Calculated properties

r²SCAN gives Sr3BCNCl2 (Pnma) (remark: without LO-TO splitting) a highest phonon wavenumber at q = 0 (without LO–TO splitting) of 1591 cm^-1.

r²SCAN gives Ba5Sc6O14 (Cmc21) a maximum longitudinal piezoelectric stress coefficient of 0.29 C/m2, a magnitude of the hydrostatic piezoelectric coefficient dh of 2.4 pC/N, a largest squared electromechanical coupling coefficient for thickness vibration of 1.0 % and a maximum e31,f of 0.49 C/m2.

r²SCAN predicts that RbGaCr2O8 (C2/m) has a formation energy per atom of -2.0 eV per atom.

r²SCAN+rVV10 predicts that ZnMnAl4Se8 (P-4) has a r.m.s. amplitude of thermal vibration of Zn along the c-axis at T = 298 K of 0.120 angstrom, a u_rms of Zn perpendicular to c at 298 K of 0.111 angstrom, a r.m.s. amplitude of thermal vibration of Mn along the c-axis at T = 298 K of 0.124 angstrom, a u_rms of Mn perpendicular to c at 298 K of 0.112 angstrom, a r.m.s. amplitude of thermal vibration of Al along the c-axis at T = 298 K of 0.100 angstrom and a u_rms of Al perpendicular to c at 298 K of 0.102 angstrom.

r²SCAN with spin–orbit coupling gives conduction electrons in Lu3TaO7 (C2221) a Seebeck coefficient S at T = 600 K and doping concentration 1e+18 cm⁻³ of -725 μV/K, a Seebeck coefficient S at T = 600 K and doping concentration 1e+19 cm⁻³ of -527 μV/K, a Seebeck coefficient S at T = 600 K and doping concentration 1e+20 cm⁻³ of -332 μV/K and a Seebeck coefficient S at T = 600 K and doping concentration 1e+21 cm⁻³ of -155 μV/K.

r²SCAN with spin–orbit coupling predicts that ZnGaAlTe3Se (P1) has an intrinsic carrier density at 900 K of 5e+15 cm^-3.

r²SCAN gives NaTmS2 (R-3m) a Na RMS displacement per axis at 0 K of 0.071 angstrom, a Tm RMS displacement per axis at 0 K of 0.034 angstrom and a S RMS displacement per axis at 0 K of 0.050 angstrom.

r²SCAN gives Zr2Pd2GaSb (I-42d) a single-crystal elastic constant C11 of 192 GPa, a single-crystal elastic constant C12 of 102 GPa, a single-crystal elastic constant C13 of 100 GPa, a single-crystal elastic constant C33 of 189 GPa, a single-crystal elastic constant C44 of 68.5 GPa and a single-crystal elastic constant C66 of 68.5 GPa.

r²SCAN+rVV10 and r²SCAN predicts that GaSiAsS (P3m1) has a maximum thickness-shear electromechanical coupling coefficient k² of 0.3 %, a maximum e31,f of 0.12 C/m2 and a maximum energy harvesting figure of merit of 0.18 GPa.

r²SCAN+U predicts that trimanganese tetroxide (Mn3O4) (Pbcm) (600 K) has a lattice heat conductivity of 2.5 W/m·K, a monoisotopic lattice thermal conductivity of 2.5 W/m·K, a polycrystalline lattice thermal conductivity (100 nm grain size) of 2.3 W/m·K, a phononic thermal diffusivity of 0.65 mm²/s, a constant-volume heat capacity of 3.81 MJ/(m³ K) and a mode-heat-capacity-weighted average anharmonic linewidth as a percentage of frequency of 5.9.

r²SCAN gives ScNbNi2Sn2 (R3m) (remark: signs depend on the cell's orientation) a linear electro-optic coefficient r33 of -2.30 pm/V, a linear electro-optic coefficient r22 of -0.53 pm/V, a linear electro-optic coefficient r13 of 0.48 pm/V and a linear electro-optic coefficient r51 of 0.36 pm/V.

r²SCAN gives lithium indium sulfide (LiInS2) (Pna21) a largest component of the Pockels tensor of 1.78 pm/V, a largest EO figure of merit n³r of 17.9 pm/V and a maximum electro-optic figure of merit n³r/ε (ε along the field) of 2.27 pm/V.

r²SCAN+rVV10 predicts that KFeSe2 (C2/c) has a mean vibrational wavenumber of the K sublattice of 97 cm^-1, a mean vibrational wavenumber of the Fe sublattice of 212 cm^-1 and a mean vibrational wavenumber of the Se sublattice of 130 cm^-1.

r²SCAN+U gives cobalt(II) pyrophosphate (Co2P2O7) (P21/c) (300 K) a phonon frequency below which 50% of the heat is carried of 70 cm^-1 and a phonon frequency below which 90% of the heat is carried of 269 cm^-1.

r²SCAN+U gives ZnVO3 (Pnma) a mean vibrational wavenumber of the Zn sublattice of 162 cm^-1, a mean vibrational wavenumber of the V sublattice of 293 cm^-1 and a mean vibrational wavenumber of the O sublattice of 433 cm^-1.

r²SCAN with spin–orbit coupling gives Ag2MgGeTe4 (I-42m) (remark: The undoped crystal's own electrons and holes change the coefficient by 10 μV/K or more up to 10¹⁸ per cm³ at 300 K, up to 10¹⁹ at 600 K and up to 10²⁰ at 900 K, and the second set's often at heavier doping and lower temperature too. Those values, of which some even have their sign reversed, hang on the gap, and on giving electrons and holes the same relaxation time. r2SCAN usually makes a gap too narrow. HSE06 gives these bands a gap of 0.60 eV) an intrinsic Seebeck coefficient at 300 K with DOS scattering of -321 μV/K, an intrinsic Seebeck coefficient at 600 K with DOS scattering of -167 μV/K and an intrinsic Seebeck coefficient at 900 K with DOS scattering of -106 μV/K.

r²SCAN gives BiMgF5 (C2/c) a highest polar LO phonon frequency of 616 cm^-1.

r²SCAN+U gives Fe3F8·2H2O (P-1) (remark: without LO-TO splitting) a highest phonon wavenumber at q = 0 (without LO–TO splitting) of 3647 cm^-1.

r²SCAN+rVV10 gives SnB2O3F2 (P31m) (300 K) a cubic anharmonicity of the forces at classical thermal amplitudes as a percentage of the harmonic term of 12, a percentage share of four-phonon interactions in the scattering of heat-conducting phonons of 6 and a percent of lattice heat conduction due to interband phonon tunneling of 2.

r²SCAN gives MgAl2SnO6 (R3) a maximum longitudinal piezoelectric stress coefficient of 1.44 C/m2, a highest longitudinal piezoelectric charge constant d of 4.3 pC/N, a highest shear-mode piezoelectric charge coefficient of 4.6 pC/N, a magnitude of the hydrostatic piezoelectric coefficient dh of 4.1 pC/N, a maximum longitudinal piezoelectric voltage coefficient of 37.4 mV m/N and a largest squared electromechanical coupling coefficient for thickness vibration of 5.3 %.

HSE06 with spin–orbit coupling gives conduction electrons in YAgSeS (P21) a Seebeck coefficient S at T = 600 K and doping concentration 1e+18 cm⁻³ of -500 μV/K, a Seebeck coefficient S at T = 600 K and doping concentration 1e+19 cm⁻³ of -306 μV/K, a Seebeck coefficient S at T = 600 K and doping concentration 1e+20 cm⁻³ of -153 μV/K and a Seebeck coefficient S at T = 600 K and doping concentration 1e+21 cm⁻³ of -95 μV/K.

r²SCAN gives Zn3InGaO6 (R3m) a high-frequency dielectric constant of 4.12, a phonon contribution to the static permittivity of 6.10, an index of refraction (n) of 2.03, an optical anisotropy Δn of 0.003, a sub-gap reflectivity R of 0.115 and an electronic contribution to the polarizability of 15.7 Å³ per formula unit.

r²SCAN predicts that monoclinic cupric fluoride (300 K) has a phonon frequency below which 50% of the heat is carried for a grain size of 100 nm of 92 cm^-1 and a phonon frequency below which 90% of the heat is carried for a grain size of 100 nm of 297 cm^-1.

r²SCAN gives SrZnSbF (P4/nmm) a percent a-axis strain at 1% volumetric strain of 0.25 and a % change in c per 1% change in cell volume of 0.50.